Computed values

1. the aqueous cleavage of the Si-Si bond of SiF3-SiH3 (a cluster model of silicon) by OH⁻, 3 further explicit waters, etchant at 1 mol/L, associative path: PBE0-D3(BJ)/SMD//B3LYP-D4 (remark: this method missed its lab check; no saddle was found, so a constrained structure stands in for it) Gibbs energy of the first transition state relative to the separated reactants (Si-O forms, 25 °C) 43.8 kJ/mol
2. surface reaction CCN_ads → CN_ads + C_ads at the Al/Rh-terminated (110) surface of RhAl: harmonic transition-state theory on optB88-vdW//rev-vdW-DF2 (remark: the same calculation in rev-vdW-DF2 missed its lab check on barriers; the surface itself rearranges; a lower path, on which other bonds change too, may exist) log10 of the forward rate constant in s⁻¹ (200 °C) -4.2, log10 of the forward rate constant in s⁻¹ (300 °C) -1.2, log10 of the forward rate constant in s⁻¹ (400 °C) 0.9, log10 of the backward rate constant in s⁻¹ (300 °C, per site at unit coverages) 2.0
3. Al₀.₇₅Sc₀.₂₅N:Be (rock salt, 6.25 cation% Be, 2.08% of N sites vacant for charge compensation), unstressed, disorder represented by a single Al₃₃Sc₁₂Be₃N₄₇ quasirandom cell: DFT (PBEsol) (remark: not checked against measurements) lattice constant a 4.170 Å
4. ZnSe (space group F-43m), antiphase boundary on (110), after sliding sideways from the ideal structure, under 3% tensile strain along the plane's normal, counting the work against that constant stress: LDA on r2SCAN geometries (remark: not checked against measurements) fault energy 1774 mJ/m²
5. gas-phase reaction AlH2(CH3) → Al(CH3) + H2: RPBE//PBE0-D3(BJ) (remark: the same calculation in ωB97M-V missed its lab check) reaction enthalpy at 298 K 99.3 kJ/mol
6. the first transition state in the aqueous cleavage of the Si-O bond of Si(OSiH3)2F-OSiH3 (a cluster model of SiO2) by water (helped by H2SO4), 3 further explicit waters, etchant at 1 mol/L, its parts already together, associative path; at this point: Si-O forms: B3LYP-D4/C-PCM Si-O distance (bond to the leaving group) 1.621 Å, magnitude of the imaginary frequency 88 cm-1, Si-O distance (forming bond) 2.196 Å, angle between the forming bond and the bond to the leaving group 83 degrees
7. Ru(0001), with a quarter layer of O in hcp hollows (2×2), Se atom (bonded to 2 H, and to Ru of the surface) of intact adsorbed H2Se, coverage 0.99 per nm²: r2SCAN ΔSCF on r2SCAN+rVV10 geometries (remark: not checked against measurements; at best metastable, as a reacted form is lower) core-level Se 3d5/2 binding-energy shift (relative to Se bonded to 2 H in gaseous H2Se, after adding the adsorbate-free surface's work function) -1.25 eV, initial-state part of the Se 3d5/2 shift (relative to Se bonded to 2 H in gaseous H2Se, after adding the adsorbate-free surface's work function) 1.97 eV, final-state (screening) part of the Se 3d5/2 shift (relative to Se bonded to 2 H in gaseous H2Se, after adding the adsorbate-free surface's work function) -3.22 eV
8. amorphous WO₃ with an OH density of 4.1 nm⁻², as a model of native W oxide, MoCl5 adsorbed on a full inhibitor layer of butanethiol (bound by BuSH + OH* → C4H9S* + H2O; 4.1 per nm²), less one molecule per cell,, 1.46 nm² periodic slab model: transition-state theory on r2SCAN+rVV10 (remark: not checked against measurements; one patch of a glass that a learned potential made; with estimated vibrations) Arrhenius activation energy of molecular desorption (400 °C) 1.24 eV, log10 of the prefactor of molecular desorption in s⁻¹ (400 °C) 17.3, log10 of the rate constant of molecular desorption in s⁻¹ (250 °C) 5.3, log10 of the rate constant of molecular desorption in s⁻¹ (400 °C) 8.0, log10 of the rate constant of molecular desorption in s⁻¹ (550 °C) 9.7
9. AlN (wurtzite), B content 4.17% of cation sites, (0001) film, +2% epitaxial strain, one Al₄₆B₂N₄₈ SQS supercell, single-domain state: r2SCAN+rVV10 (remark: not checked against measurements) piezoelectric constant e33 1.89 C/m², piezoelectric constant e31 -0.46 C/m², piezoelectric constant e15 -0.11 C/m², piezoelectric constant e31,f of a clamped film -1.07 C/m²
10. hydroxylated α-Al₂O₃(0001) slab bearing 15.3 bridging OH per square nanometer of surface, band of the bend of OH bonded to two Al (the 2nd highest in wavenumber of 3 such; 2 modes per cell) at the reacting site after the step O-H* + SiMe3(NMe2) → O-SiMe3* + HNMe2, slab model with a cell area of 1.4 nm²: rev-vdW-DF2 (remark: not checked against measurements; the product may have lower forms; less sure, as it couples to atoms that were held) infrared intensity (per cell, field normal to the surface) 1.8 km/mol
11. antipolar orthorhombic (Pbca) ZrO2 with Ge on 12.5% of the cation sites, with the dopants filling adjacent cation planes in turn, normal to the polar phase's a axis, σ = 0, Zr₂₈Ge₄O₆₄ supercell: DFT (r2SCAN) (remark: not checked against measurements) energy relative to the polar Pca21 phase 35.3 meV per formula unit
12. LiSrGe2 (space group Pnma), r2SCAN structure, axes b < a < c: hybrid DFT (HSE06) mean Fermi velocity 7.12 ×10⁵ m/s
13. freestanding Hf₀.₅Zr₀.₅O₂ membrane with (010) faces and 2 cation layers, derived from the centrosymmetric Pbcn polymorph, orientation given in the axes of a 4.9 × 5.7 × 5.2 Å cell, Hf planes alternating with Zr planes, both faces clean: one-shot HSE06 on r2SCAN+rVV10 orbitals and geometries (remark: not checked against measurements; it may have no barrier to the lower form; only metastable; the k-mesh can miss a band edge) ionisation energy (face with the higher vacuum level) 6.13 eV, ionisation energy (face with the lower vacuum level) 5.85 eV, electron affinity (face with the higher vacuum level) 1.49 eV, electron affinity (face with the lower vacuum level) 1.21 eV, calculated band gap (counting any surface states) 4.6 eV
14. Hf-substituted perovskite SrTiO₃ (1 Hf on Ti sites per 4 formula units), P1 phase, (001) film, biaxial strain of -1%, a ≤ b in pseudocubic notation: DFT (PBEsol) (remark: not checked against measurements; functionals give different space groups; for one orientation of the dopants; omits the quantum motion that keeps real SrTiO3 non-polar; includes local shifts around the defects) mean polar displacement of Ti along a 0.017 Å, mean polar displacement of Ti along b 0.017 Å, mean polar displacement of Ti along c 0.090 Å
15. gas-phase reaction ZrCp2(OtBu)2 → ZrCp2(OH)(OtBu) + Me2C=CH2: transition-state theory on ωB97M-V//PBE0-D3(BJ) (remark: not checked against measurements) log10 of the high-pressure rate constant in s⁻¹ (200 °C) -15.0, log10 of the high-pressure rate constant in s⁻¹ (300 °C) -10.0, log10 of the high-pressure rate constant in s⁻¹ (400 °C) -6.5
16. the reactant complex of the gas-phase abstraction Ru(cymene)(tmm) + OH → Ru(cyclo[C(C(CH3)2)CHCHC(CH3)CHCH])(tmm) + H2O, doublet; cymene: p-cymene, tmm: trimethylenemethane: ωB97X-D3(BJ) C-H distance (bond that the reaction breaks) 1.10 Å, C-H Mayer bond order (bond that the reaction breaks) 0.93, O-H distance (bond that the reaction forms) 4.24 Å, O-H Mayer bond order (bond that the reaction forms) 0.00
17. isolated neutral Cl–Pb atom pair, lowest state identified, atoms colliding head-on, vs. initial relative kinetic energy: scalar-relativistic ωB97M-V (remark: not checked against measurements) distance of closest approach (at 300 eV) 0.867 Å, distance of closest approach (at 1000 eV) 0.624 Å, distance of closest approach (at 3000 eV) 0.4355 Å
18. gaseous SnMe3(CH2tBu), name: trimethyl(neopentyl)tin: r2SCAN-D4//ωB97X-D3(BJ) (remark: not checked against measurements) vertical ionization energy 8.63 eV, adiabatic ionization energy 7.82 eV
19. aqueous cleavage of the Ge-H bond of GeH(GeH3)2-H (a cluster model of germanium) by acid hydrolysis with H3O⁺, extra explicit H2O: 3, etchant: 1 mol/L, pathway: direct, no adduct: ωB97M-V/C-PCM//B3LYP-D4 (remark: this method missed its lab check; ωB97M-V's barriers for Ge and SiGe are far above those from measured etch rates) Gibbs energy barrier at 25 °C (largest rise from the reactants or any minimum reached first) 148.2 kJ/mol, log10 of the Eyring rate per bond in s⁻¹ (25 °C, 1 mol/L of etchant) -13.2
20. orthorhombic nickel silicide (NiSi) (space group Pnma), freestanding 0.84 nm thick membrane with (001) surface orientation, made, conduction along [010] at 300 K, slab of 12 atomic layers cleaved to leave Si 0.59 Å above the underlying Ni plane on each face, ordered array of 5.9 Cl adatoms per nm² on the upper face: DFT (r2SCAN) (remark: not checked against measurements) ballistic conductance per width (Fermi level shifted by -0.2 eV) 6.17 G₀/nm, ballistic conductance per width (Fermi level shifted by -0.1 eV) 5.82 G₀/nm, ballistic conductance per width (Fermi level shifted by +0.1 eV) 6.69 G₀/nm, ballistic conductance per width (Fermi level shifted by +0.2 eV) 6.34 G₀/nm
21. the third transition state in the aqueous cleavage of the Ga-As bond of GaCl2(H2O)-AsH2 (a cluster model of GaAs) by HBr, 3 further explicit waters, etchant at 1 mol/L, its parts already together, a path on which the metal first binds the new group; at this point: Ga-As breaks: B3LYP-D4/C-PCM Ga-As distance (bond to the leaving group) 2.951 Å, magnitude of the imaginary frequency 58 cm-1
22. gas-phase reaction CH2CHCHCH2 → CH2CCCH2 + H2: optB88-vdW//PBE0-D3(BJ) (remark: the same calculation in ωB97M-V missed its lab check on main-group barriers) activation enthalpy at 298 K (one step) 434.3 kJ/mol
23. 1,3-butadiene adsorbed on bare Cu(111), not dissociated, surface concentration 1.14E14 cm-2: r2SCAN+rVV10 (remark: this method missed its lab check) adsorption energy (negative if bound) -1.12 eV
24. amorphous 3:1:2 indium-gallium-zinc oxide, O atom (bonded to 1 In, 1 Ga and 2 Zn; 3.50 Å from the defect) at interstitial H (charge -1; as a hydroxyl; nearest metals Zn at 2.5 Å, Ga at 2.6 Å, Zn at 2.6 Å, Zn at 2.6 Å and In at 2.7 Å): HSE06 on r2SCAN geometries (remark: such values missed their lab check; a learned potential made the glass; it may ionize in a larger cell; metals trap two of the electrons, and in HSE06 such forms are almost never as stable as charge +1; includes a lasting rearrangement of the glass) quadrupole coupling C_Q of ¹⁷O -3.50 MHz
25. free-standing HfO₂ slab (parent phase: monoclinic P21/c, orientation: (-101), cation layers: 8), NH₃ adsorbed on both faces, 3 per 35 Å² on each: one-shot HSE06 on r2SCAN+rVV10 orbitals and geometries (remark: this method missed its lab check; some molecules are loosely bound and turn easily; sensitive to the arrangement of H; the k-mesh can miss a band edge) ionisation energy (from the bulk band edge, face with the higher vacuum level) 5.41 eV, ionisation energy (from the bulk band edge, face with the lower vacuum level) 4.89 eV
26. gas-phase reaction Sn(OEt)4 → SnH(OEt)3 + MeCHO: transition-state theory on ωB97M-V//PBE0-D3(BJ) (remark: not checked against measurements) log10 of the high-pressure rate constant in s⁻¹ (200 °C) -8.3, log10 of the high-pressure rate constant in s⁻¹ (300 °C) -4.5, log10 of the high-pressure rate constant in s⁻¹ (400 °C) -1.8
27. amorphous InGaZnO₄ (a-InGaZnO₄), O atom (bonded to 2 Ga and 1 Zn; 3.63 Å from the defect) at interstitial H (charge -1; as a hydroxyl; nearest metals Ga at 2.5 Å, Ga at 2.7 Å, In at 2.8 Å, Ga at 3.2 Å and Zn at 3.2 Å): LAK on r2SCAN geometries (remark: such values missed their lab check; a learned potential made the glass; it may ionize in a larger cell; metals trap two of the electrons, and in HSE06 such forms are almost never as stable as charge +1; includes a lasting rearrangement of the glass) quadrupole coupling C_Q of ¹⁷O 3.44 MHz
28. gas-phase dissociation MoCl3(PMe3)2⁺ → MoCl2(PMe3)2⁺ + Cl: ωB97M-V//ωB97X-D3(BJ) (remark: not checked against measurements; a ground state's spin is unsure) dissociation energy at 0 K 3.52 eV
29. third transition state in the aqueous cleavage of the Si-O bond of SiF3-OH by acid hydrolysis with H3O⁺, 3 further explicit waters, etchant at 1 mol/L, associative path; at this point: Si-O breaks: ωB97M-V/SMD//B3LYP-D4 Si-O Wiberg bond order (bond to the leaving group) 0.23, intrinsic atomic orbital charge on the central Si 2.08 e, intrinsic atomic orbital charge on the leaving O -0.69 e
30. wet-etch step in which H₂SO₄ in water breaks the In-As bond of the InAs cluster model In(OH)₂(H₂O)-AsH₂, 3 additional explicit water molecules, 1 M preassociated etchant, incoming ligand binds to the metal first: ωB97M-V/SMD//B3LYP-D4 (remark: this method missed its lab check; a structure keeps a stray imaginary mode; includes the metal's uptake of water; the metal may hold too few waters) electronic energy of the first transition state relative to the separated reactants (In-O forms) -135.2 kJ/mol
31. W(110) substrate with a pseudomorphic Os coating, 1 ML coverage: r2SCAN+rVV10 work function 4.72 eV, shortest distance from the first layer to substrate W 2.63 Å, Bader charge per atom of the first layer -0.44 e, magnitude of the top layer's Hirshfeld spin moment per atom 0.00 μB, top layer's d-band centre relative to the Fermi level -1.35 eV
32. a-Ga-Zn-O (cation ratio Ga:Zn = 5:1), Ga atom (neighbours O at 1.91, 1.92, 1.94, 1.96 and 1.98 Å; nearest metal Ga at 2.83 Å; 4.82 Å from the defect) at an O vacancy (charge +1; the missing O was bonded to 2 Ga and 1 Zn; nearest metals Ga at 1.6 Å, Zn at 2.0 Å, Ga at 2.5 Å, Ga at 2.8 Å and Ga at 3.2 Å): LAK on r2SCAN geometries (remark: a learned potential made the glass; this form is never the stable one in HSE06) net s spin on the atom (in its PAW sphere) 0.003 electrons, net p spin on the atom (in its PAW sphere) 0.002 electrons, net d spin on the atom (in its PAW sphere) 0.001 electrons